HSE06 predicts that Fe on Al's site in alpha-Al2O3 (R-3c) (in its lowest form at each charge) (remark: not checked against measurements) has a defect relaxation volume in charge state -1 at E<sub>F</sub> = E<sub>VBM</sub> of 6.9 Å^3 and a ΔV<sub>rel</sub> (q = -1, E<sub>F</sub> = E<sub>C</sub>) of -1.3 Å^3. ωB97M-V/SMD//B3LYP-D4 predicts that the aqueous cleavage of the Si-O bond of SiF-O at a corner of the cube Si8O12, whose other corners bear H (a cluster model of SiO2) by water (3 further explicit waters, in pure water, associative path) (remark: this method missed its lab check; the change with temperature is unreliable) has an effective activation Gibbs energy at 80 °C (maximum rise above the lowest preceding minimum, reactants included) of 73.0 kJ mol⁻¹, a log10 of the Eyring rate constant per bond (s⁻¹) in pure water at 80 °C of 2.1, an effective activation Gibbs energy at 160 °C (maximum rise above the lowest preceding minimum, reactants included) of 87.1 kJ mol⁻¹ and a log10 of the Eyring rate constant per bond (s⁻¹) in pure water at 160 °C of 2.5. transition-state theory on optB88-vdW//r2SCAN+rVV10 predicts that the reaction Cl* + SiMe3(NMe2) → NMe2* + SiMe3Cl (SiMe3(NMe2) = (dimethylamino)trimethylsilane) on Cl-capped silicon (100)-(2×1) surface, one Cl on each atom of the dimers (1.18 nm² cell, gas at 10 Pa) (remark: r2SCAN+rVV10 missed its lab check on sticking probabilities; a higher saddle may lie on the way) has an Arrhenius activation energy at 250 °C, relative to the adsorbed state of 1.91 eV, a decadic logarithm of the rate coefficient in s⁻¹ for reaction out of the adsorbed state at 250 °C of -9.6, a log10 of the reverse rate constant in s⁻¹ at 250 °C of -9.4 and a base-10 logarithm of the reactive sticking coefficient, 250 °C of -21.5. PBE0-D3(BJ)//ωB97X-D3(BJ) predicts that the homogeneous gas reaction in which TaI<sub>5</sub> and AlH<sub>3</sub> swap ligands to yield TaHI<sub>4</sub> and AlH<sub>2</sub>I (remark: not checked against measurements) has a singlet TS enthalpy at 298 K with respect to the isolated reactants (step 2 of 2) of -112.0 kJ mol⁻¹. BEEF-vdW on rev-vdW-DF2 geometries gives an ordered monolayer of the amine C18H39N (R-NH2 → RNH2*, R = octadecyl) on clean copper (100) surface (5.26 molecules per nm², 2 per cell) (remark: not checked against measurements) a WF of the uncoated surface of 4.74 eV. transition-state theory on r2SCAN+rVV10 gives the reaction [C5H7O2]* + Ru(dmpd)2 → dmpd* + [C5H7O2]Ru(dmpd) (Ru(dmpd)2 = bis(2,4-dimethylpentadienyl)ruthenium) at a full inhibitor layer of acetylacetone (enol) (bound by Hacac + NH2* → C5H7O2* + NH3; 3.4 per nm²) on amorphous Si3N4 with 4.3 NH2 and 4.3 NH per nm² (1.16 nm² cell, gas at 10 Pa) (remark: not checked against measurements; from a constrained structure, not a true saddle; its edge-sharing tetrahedra may be unusually reactive; one patch of a glass that a learned potential made; the slab has a lower form; with estimated vibrations) an Arrhenius activation energy at 250 °C, relative to the adsorbed state of 7.77 eV, a log10 of the first-order pre-exponential factor for reaction of the adsorbed species in s⁻¹ at 250 °C of 12.9, a decadic logarithm of the rate coefficient in s⁻¹ for reaction out of the adsorbed state at 250 °C of -62.0 and a base-10 logarithm of the reactive sticking coefficient, 250 °C of -75.4. LAK on r2SCAN geometries gives a Ga atom (bonded to 4 O; 3.70 Å from the defect) at an O vacancy (charge 0; the missing O was bonded to 2 In and 2 Ga; nearest metals In at 1.9 Å, Ga at 2.2 Å, In at 2.3 Å, Ga at 2.4 Å and In at 2.9 Å) in amorphous multicomponent oxide with In, Ga and Zn cations in a mole ratio of 3:2:1 (remark: such values missed their lab check; a learned potential made the glass) a ⁷¹Ga quadrupole coupling constant (C_Q) of 23.7 MHz. B3LYP-D4/C-PCM with no outer waters gives [Ta(C<sub>3</sub>H<sub>4</sub>O<sub>3</sub>)(OH)<sub>3</sub>(H<sub>2</sub>O)] in aqueous solution (distorted octahedral, singlet, ligand bound by 1 alcohol O and 1 carboxyl O; ligand, in any protonation state: L-lactate) a highest vibrational wavenumber in the harmonic approximation of 3823 cm^-1. RPBE on r2SCAN+rVV10 geometries gives single Pb atom on freestanding monolayer 1H-WS<sub>2</sub> with one W and three adjacent S atoms removed from the upper face (remark: the same calculation in r2SCAN+rVV10 missed its lab check) an adsorption energy at the most stable site, relative to the isolated atom (positive = bound) of 2.44 eV, an E<sub>TS</sub> (through-sheet penetration, free atom = 0) of -0.55 eV, an energy at the most stable site relative to an adatom on the pristine sheet of -2.01 eV and a transition-state energy for passing through the sheet, relative to an adatom on the pristine sheet of -0.12 eV. PBEsol on rescaled r2SCAN geometries predicts that a freestanding 1.17 nm thick membrane with (110) surface orientation, made of Au (#225) (8 atomic layers, 300 K, current along [1-10]) (remark: not checked against measurements) has a conductance per unit width in the ballistic limit of 13.8 G₀/nm, an area-normalized ballistic conductance of 0.925 ×10¹⁵ S/m², a Sharvin conductance per unit area relative to the bulk value of 1.01 and a conductivity ratio σ/σ<sub>bulk</sub> assuming equal, constant relaxation times of 0.914. r2SCAN+rVV10 gives a 3-atom molybdenum nucleus on the clean TiC(100) surface (lowest form found, unreacted with the surface) (remark: this method missed its lab check; rests on an intact structure that is metastable against reacting with the surface) a binding energy per atom relative to isolated adatoms (positive = bound) of 0.68 eV, a dissociation energy for loss of one atom as an isolated adatom of 1.30 eV, an E<sub>f</sub>/atom, referenced to the bulk metal of 2.00 eV and an average energy per atom needed to remove all atoms of the cluster from the surface to vacuum as free atoms of 3.99 eV. HSE06 gives interstitial Si in zinc-blende SiGe (F-43m) (an ordered alloy, charge -1, spin 1/2, about C1 symmetry, nucleus: Si with 1 Si at 2.37 Å and 3 Ge at 2.41 to 2.42 Å, 2.92 Å from the atom with the most spin) (remark: the state is in doubt; probably depends on the cell's size; the isotropic part lacks core polarization) a ²⁹Si a<sub>iso</sub> of -124 MHz and a ²⁹Si anisotropic HFCC A<sub>aniso</sub> (A∥ = A<sub>iso</sub> + 2A_aniso) of -2.79 MHz. PBE0-D3(BJ) predicts that gaseous Hf(NMe2)4(OH2) (remark: a species has a lower, rearranged form) has a permanent electric dipole moment of 1.51 D, a HOMO energy, E<sub>HOMO</sub> of -5.58 eV, a calculated HOMO–LUMO gap of 5.15 eV, a zero-point energy (ZPE) of 918.5 kJ mol⁻¹, a S° at T = 298 K of 672 J/(mol K) and a harmonic frequency of the mode with the highest IR intensity of 2959 cm^-1. optB88-vdW//rev-vdW-DF2 gives the reaction Co(iPr-amd)* + H* → Co* + HiPr-amd* on Al/Co-terminated CoAl(110) (HiPr-amd: N,N'-diisopropylacetamidine, iPr-amd: N,N'-diisopropylacetamidinate) (remark: this method puts whole depositions too far uphill; the program warned about an electronic state) a ΔE<sub>r</sub> (each adsorbed species calculated separately) of 0.70 eV. HSE06 gives interstitial H near the interface of Si3N4 on Si(001) (0.5 Å into the Si from interface 1, bonded to 1 N at charge +1, bonded to 1 Si at charge -1) (remark: one site in one model; one charge is only metastable; the H stays a proton, with its electrons on the stack's own atoms; its depth differs with its charge; this method missed its lab check; includes rebonding) a vertical transition level relative to the Si valence band maximum, q = 0 → +1 of 0.21 eV, a relaxation energy after the vertical transition from charge 0 to +1 of 0.98 eV and a mass-weighted displacement ΔQ between charge states +1 and 0 of 8.5 amu^½ Å. r2SCAN with HSE06 band edges predicts that Al at the Sr position (AlSr) in tausonite (TiSrO<sub>3</sub>) (remark: this method missed its lab check) has a q<sub>max</sub> (stable charge states) of 1 e and a minimum stable charge q<sub>min</sub> of 0.00 e. transition-state theory on ωB97M-V//r2SCAN+rVV10 gives the reaction O-H* + Ru(EtCp)(NC4H4) → O-Ru(EtCp)* + pyrrole (Ru(EtCp)(NC4H4) = (ethylcyclopentadienyl)(pyrrolyl)ruthenium) at a full inhibitor layer of acetic acid (bound by AcOH + OH* → C2H3O2* + H2O; 3.4 per nm²) on amorphous SiO<sub>2</sub> with 4.1 OH/nm² (1.45 nm² cell, gas at 10 Pa) (remark: not checked against measurements; from a constrained structure, not a true saddle; one patch of a glass that a learned potential made; the slab has a lower form; with estimated vibrations) an Arrhenius activation energy at 250 °C, relative to the adsorbed state of 2.57 eV, a decadic logarithm of the rate coefficient in s⁻¹ for reaction out of the adsorbed state at 250 °C of -13.0, a log10 of the reverse rate constant in s⁻¹ at 250 °C of 0.4 and a base-10 logarithm of the reactive sticking coefficient, 250 °C of -23.7. HSE06 on r2SCAN geometries gives an O atom (bonded to 2 In and 1 Ga; 3.17 Å from the defect) at an O vacancy holding one H (charge +1; as H on metal; the missing O was bonded to 2 In and 1 Ga; nearest metals Ga at 1.9 Å, In at 2.0 Å, In at 2.1 Å, Ga at 3.4 Å and In at 3.6 Å) in amorphous In-Ga oxide (In:Ga = 2:1) (remark: such values missed their lab check; a learned potential made the glass) a ¹⁷O quadrupole coupling C_Q (eQV_zz/h) of 4.20 MHz. r2SCAN + a wind-force scattering model gives the jump of one host Pd atom into a neighboring Pd vacancy in Pd2Al3 (P-3m1) (4.22 Å jump with fractional vector 1, 1, 0) (remark: this method missed its lab check; its sign is often wrong in transition metals; the jump passes through an intermediate minimum) a wind effective charge–resistivity product K for current along the hop direction (negative if the atom is pushed with the electrons) of -281 μΩ cm. r2SCAN-D4//ωB97X-D3(BJ) predicts that the gas-phase dissociative electron attachment e⁻ + MoCl3(NEtMe) → MoCl3⁻ + NEtMe (remark: not checked against measurements) has a 0 K thermochemical threshold energy of 0.57 eV. r2SCAN with a full core hole gives a random O atom in amorphous multicomponent oxide with In, Ga and Zn cations in a mole ratio of 3:1:1 (defect-free) (remark: such values missed their lab check; a learned potential made the glass) a ⟨E<sub>onset</sub>⟩ of the O K edge (mean of 32 sites, σ<sub>abs</sub> = 0.25 Mb, broadening 1 eV, aligned to exp. ZnO peak) of 531.81 eV, a min E<sub>onset</sub> of the O K edge (32 sites, σ<sub>abs</sub> = 0.25 Mb, broadening 1 eV, aligned to exp. ZnO peak) of 530.67 eV, a highest O K-edge XAS onset energy among 32 sites (at a cross section of 0.25 Mb, broadened by 1 eV, aligned to the experimental ZnO peak) of 532.84 eV, a site-to-site variation in the oxygen K-edge onset (1σ, 32 sites) of 0.47 eV, an O K-edge absorption onset averaged over the 8 sites bonded to 2 In and 1 Ga (0.25 Mb threshold, 1 eV broadening, calibrated to the measured ZnO peak) of 531.93 eV and a mean O K-edge absorption onset over the 3 sites bonded to 2 In, 1 Ga and 1 Zn (cross-section threshold 0.25 Mb, 1 eV broadening, calibrated to the measured ZnO peak) of 532.28 eV. r2SCAN gives an O atom (bonded to 2 In and 1 Ga; 3.50 Å from the defect) at interstitial H (charge +1; as a hydroxyl; nearest metals In at 2.7 Å, Ga at 2.9 Å, In at 2.9 Å, Ga at 3.2 Å and Ga at 3.3 Å) in amorphous multicomponent oxide with In, Ga and Zn cations in a mole ratio of 1:2:1 (remark: such values missed their lab check; a learned potential made the glass; includes a lasting rearrangement of the glass) a ¹⁷O quadrupole coupling C_Q (eQV_zz/h) of -4.27 MHz and an EFG asymmetry parameter η of 0.64. PBE0-D3(BJ)//ωB97X-D3(BJ) gives the gas-phase dissociative ionization e⁻ + SnPhCl3 → SnCl3 + Ph⁺ + 2 e⁻ (remark: not checked against measurements) a 0 K thermochemical threshold energy of 11.40 eV. r2SCAN gives a Ga atom (bonded to 4 O; 3.82 Å from the defect) at an O vacancy (charge 0; the missing O was bonded to 1 In and 3 Zn; nearest metals In at 1.7 Å, Zn at 2.0 Å, Zn at 2.3 Å, Zn at 2.5 Å and Zn at 3.4 Å) in amorphous multicomponent oxide with In, Ga and Zn cations in a mole ratio of 3:1:2 (remark: such values missed their lab check; a learned potential made the glass; it may ionize in a larger cell) a ⁷¹Ga quadrupole coupling constant (C_Q) of 15.4 MHz and an EFG asymmetry parameter η of 0.42. harmonic transition-state theory on rev-vdW-DF2 gives the reaction cyclo[C(CH2CH3)CH2CH2CHCH]* → EtCpH* + H* on Al-terminated RuAl(100) (EtCpH: 1-ethylcyclopentadiene) (remark: this method missed its lab check on barriers) a base-10 logarithm of the forward reaction rate constant in s⁻¹ at 200 °C of 1.5, a base-10 logarithm of the forward reaction rate constant in s⁻¹ at 300 °C of 3.4, a base-10 logarithm of the forward reaction rate constant in s⁻¹ at 400 °C of 4.8 and a log10 k<sub>b</sub> (s⁻¹ per site, unit coverages) at 300 °C of 4.2. transition-state theory on r2SCAN+rVV10 gives the reaction HfCl4 → HfCl3* + Cl* on Mo(110) with a (2×1) overlayer of 0.5 ML O in threefold hollow sites (1.12 nm² cell, gas at 10 Pa) (remark: this method missed its lab check on sticking probabilities; an upper limit; no saddle was found) a base-10 logarithm of the reactive sticking coefficient, 250 °C of 0.0. HSE06 gives interstitial Ti (Ti<sub>i</sub>) in ZrO<sub>2</sub> (#29) (remark: a lower state may be missing; less sure for a partly filled d or f shell; the host's gap may be too narrow; this method missed its lab check) a transition level (4+/3+) above E<sub>v</sub> of 2.77 eV, a transition level (4+/3+) below E<sub>c</sub> of 2.76 eV, a triple donor level (3+/2+) above E<sub>v</sub> of 3.48 eV and a triple donor level (3+/2+) below E<sub>c</sub> of 2.05 eV. HSE06 on r2SCAN geometries predicts that a Ga atom (neighbours O at 1.83, 1.83 and 1.88 Å; nearest metal Ga at 2.64 Å; 4.57 Å from the defect) with the most spin in its sphere at an O vacancy holding one H (charge 0; as H on metal; the missing O was bonded to 1 In and 2 Ga; nearest metals Ga at 1.6 Å, In at 2.1 Å, Ga at 2.4 Å, In at 3.5 Å and Zn at 3.5 Å) in low-density amorphous structure of InGaZnO<sub>4</sub> at 5.53 grams per cubic centimetre (remark: a learned potential made the glass; this form is never the stable one in HSE06) has a s-orbital spin population in the atom's PAW sphere of 0.073 electrons, a n<sub>p</sub>↑ − n<sub>p</sub>↓ within the atomic PAW sphere of 0.096 electrons and a d-projected spin population within the atomic PAW sphere of 0.012 electrons. HSE06 at r2SCAN's lattice predicts that a H–vacancy defect pair (H<sub>i</sub>–Va<sub>O</sub>) in rutile SnO<sub>2</sub> (charge +1, C2v symmetry, local vibrational mode: the 2nd highest of 3) (remark: the H fills the vacancy) has a harmonic vibrational wavenumber of 870 cm^-1. ωB97M-V//ωB97X-D3(BJ) gives the gas-phase ion-pair formation e⁻ + Ta(NEtMe)3 → Ta(NEtMe)2⁺ (rearranged) + NEtMe⁻ + e⁻ (remark: not checked against measurements; a ground state's spin is unsure) a 0 K thermochemical threshold energy of 8.62 eV. r2SCAN-D4/SMD//B3LYP-D4 with 12 explicit outer waters predicts that C<sub>6</sub>H<sub>5</sub>N<sub>3</sub> binding to [Pd(H<sub>2</sub>O)<sub>4</sub>]²⁺ in water (giving [Pd(C<sub>6</sub>H<sub>5</sub>N<sub>3</sub>)(H<sub>2</sub>O)<sub>3</sub>]²⁺ + H<sub>2</sub>O) (ligand, in any protonation state: benzotriazole) (remark: the same calculation in ωB97M-V/SMD missed its lab check; the method's mean absolute error on like measurements is 1.9 log units; a structure keeps a stray imaginary mode) has a log10 of the stability constant at 25 °C of 9.1. one-shot HSE06 on r2SCAN+rVV10 orbitals and geometries gives a T-phase (P42/nmc) HfO<sub>2</sub> (110) film with 6 layers of metal ions and vacuum on both sides (indexed on a 3.6 × 3.6 × 5.2 Å cell, with 2 NH3 taken up on each face per 26 Å² cell) (remark: not checked against measurements; the film left that phase as it relaxed, and what it became depends on the search; the phase may yet survive in DFT) a surface excess energy per unit area relative to the parent crystal and gaseous NH<sub>3</sub> at 0 K, averaged over both sides of 0.327 J m-2 and a relative energy (references: bulk monoclinic P21/c and free NH<sub>3</sub>, 0 K) of 244.0 meV per cation.